DFT results

compound & symmetry & case & functional & remark & result \\
\hline
3C-gallium phosphide & - & gallium–phosphorus divacancy & HSE06 & shallow levels aren't counted & highest thermodynamically stable charge state 2 e \\
(11-20) Ge$_4$Te$_3$Se surface & R3m & half a plane of Te termination above Ge, from the bulk band edges & HSE06 & - & ionization potential (IP) 4.6 eV \\